Q: What does DFT (PBEsol) give for orthorhombic PtSi(100) surface (11.2 Å thin film)?
A: The N(E) within ~0.2 eV of EF is 0.281 states/eV per atom.

Q: What does DFT (PBEsol) give for HfZrCN(11-20) surface (R3m, No. 160) (8.2 Å thin film)?
A: The N(E) within ~0.2 eV of EF is 0.262 states/eV per atom.

Task: estimate the vdW-DF2 result for the (100) surface of TaNiAl2 (I-4m2) (5.7 Å film).
Answer: N(E) within ~0.2 eV of EF 0.725 states/eV per atom

Q: What does DFT-LDA give for L12 AlFe3(111) surface (4.2 Å thin film)?
A: The N(E) within ~0.2 eV of EF is 1.106 states/eV per atom, the spin polarization near the Fermi level is -66.65 % and the largest local spin magnetic moment μ_spin is 2.546 μB.

Task: estimate the optB88-vdW result for TaNbAsP(010) surface (Imm2, No. 44) (6.8 Å thin film).
Answer: N(E) within ~0.2 eV of EF 0.615 states/eV per atom

Task: estimate the DFT-LDA result for the (110) facet of NiCuAl2 intermetallic (P4/mmm, No. 123) (4.1 Å thin film).
Answer: N(E) within ~0.2 eV of EF 0.357 states/eV per atom

Q: What does r2SCAN meta-GGA give for the (11-20) surface of FePd (R-3m) (6.8 Å film)?
A: The N(E) within ~0.2 eV of EF is 0.803 states/eV per atom, the spin polarization near the Fermi level is -57.95 % and the largest local spin magnetic moment μ_spin is 3.276 μB.

Task: estimate the r2SCAN meta-GGA result for the (11-20) surface of PtCoO2 (R-3m) (4.2 Å film).
Answer: N(E) within ~0.2 eV of EF 0.519 states/eV per atom, spin polarization near the Fermi level 44.06 % and largest local spin magnetic moment μ_spin 2.179 μB

Q: What does DFT-LDA give for the (010) surface of IrAl3 (C2/m) (7.3 Å film)?
A: The N(E) within ~0.2 eV of EF is 0.427 states/eV per atom.

Task: estimate the DFT (PBEsol) result for the (111) facet of Mg3Sn intermetallic (Pm-3m, No. 221) (5.1 Å thin film) (remark: doubtful: the k-mesh, or the interpolation on it, may be too coarse).
Answer: N(E) within ~0.2 eV of EF 0.628 states/eV per atom

Task: estimate the DFT (PBE) result for the (10-10) facet of zirconium vanadium nitride ZrV2N3 (P-3m1, No. 164) (10.4 Å thin film).
Answer: N(E) within ~0.2 eV of EF 0.597 states/eV per atom

Q: What does DFT (PBEsol) give for NbW (Cmmm)?
A: The N(E) within ~0.2 eV of EF is 0.611 states/eV per atom and the average band velocity magnitude at EF is 7.639 10⁵ m/s.

Q: What does DFT (PBE) give for the (10-10) facet of AuCu3Sn4 intermetallic (P-3m1, No. 164) (3.6 Å thin film) (remark: doubtful)?
A: The N(E) within ~0.2 eV of EF is 0.446 states/eV per atom.

Q: What does DFT (PBEsol) give for the (100) surface of GaAl (Cmmm) (18.2 Å film)?
A: The N(E) within ~0.2 eV of EF is 0.412 states/eV per atom.

Q: What does WC give for rock-salt VC (Fm-3m)?
A: The N(E) within ~0.2 eV of EF is 0.568 states/eV per atom and the average band velocity magnitude at EF is 4.649 10⁵ m/s.

Q: What does PBE+D3(BJ) give for an ultrathin sheet of tantalum tin selenide TaSnSe4 (P2/m, No. 10) (2-layer stack)?
A: The N(E) within ~0.2 eV of EF is 0.400 states/eV per atom.

Q: What does DFT (PBE) give for the (11-20) facet of Au2In3Sn intermetallic (R3m, No. 160) (9.3 Å thin film)?
A: The N(E) within ~0.2 eV of EF is 0.464 states/eV per atom.

Task: estimate the DFT (PBE) result for the (010) facet of titanium vanadium cobalt silicide TiVCo2Si2 (P2_1/m, No. 11) (7.3 Å thin film).
Answer: N(E) within ~0.2 eV of EF 1.187 states/eV per atom

Q: What does DFT-LDA give for the (11-20) facet of niobium aluminum nitride NbAlN2 (P-3m1, No. 164) (4.3 Å thin film)?
A: The N(E) within ~0.2 eV of EF is 0.435 states/eV per atom.

Task: estimate the PW91 result for the (10-11) facet of strontium aluminum silicide SrAl2Si2 (P-3m1, No. 164) (6.5 Å thin film) (remark: doubtful).
Answer: N(E) within ~0.2 eV of EF 0.058 states/eV per atom

Task: estimate the DFT (PBEsol) result for the (100) surface of ThSb2 (P4/nmm) (8.7 Å film).
Answer: N(E) within ~0.2 eV of EF 0.680 states/eV per atom

Q: What does RPBE give for C40 NbSi2(0001) surface (13.2 Å thin film)?
A: The N(E) within ~0.2 eV of EF is 0.687 states/eV per atom.

Q: What does PW91 give for CsCl-type AlPd(110) surface (6.5 Å thin film)?
A: The N(E) within ~0.2 eV of EF is 0.420 states/eV per atom.

Q: What does DFT (PBE) give for a (001) film of TiC (about 9 Å thick)?
A: The N(E) within ~0.2 eV of EF is 0.173 states/eV per atom.

Q: What does WC give for the (001) facet of TiAl4 intermetallic (Immm, No. 71) (7.0 Å thin film)?
A: The N(E) within ~0.2 eV of EF is 1.016 states/eV per atom.

Q: What does DFT (PBE) give for L12 Ni3Fe(111) surface (Pm-3m, No. 221) (6.1 Å thin film)?
A: The N(E) within ~0.2 eV of EF is 0.918 states/eV per atom, the spin polarization near the Fermi level is -71.14 % and the largest local spin magnetic moment μ_spin is 3.015 μB.

Task: estimate the DFT (PBEsol) result for the (11-20) facet of manganese cobalt sulfide MnCoS2 (R-3m, No. 166) (3.4 Å thin film) (remark: doubtful).
Answer: N(E) within ~0.2 eV of EF 0.752 states/eV per atom, spin polarization near the Fermi level 94.70 % and largest local spin magnetic moment μ_spin 3.388 μB

Task: estimate the DFT (PBE) result for BiSbTe3(100) surface (Immm, No. 71) (4.6 Å thin film) (remark: doubtful).
Answer: N(E) within ~0.2 eV of EF 0.310 states/eV per atom

Q: What does PBE+rVV10L give for the (110) facet of Li2AuGa intermetallic (F-43m, No. 216) (8.7 Å thin film)?
A: The N(E) within ~0.2 eV of EF is 0.264 states/eV per atom.

Q: What does DFT-LDA give for the tungsten molybdenum silicide WMo2Si6 (Immm, No. 71)?
A: The N(E) within ~0.2 eV of EF is 0.083 states/eV per atom.

Q: What does r2SCAN meta-GGA give for the (010) surface of TiIrSi2 (P21/m) (8.0 Å film)?
A: The N(E) within ~0.2 eV of EF is 0.572 states/eV per atom.

Q: What does SCAN give for a sheet of 2H-TaS2 (P63/mmc) (4 layers)?
A: The N(E) within ~0.2 eV of EF is 0.720 states/eV per atom.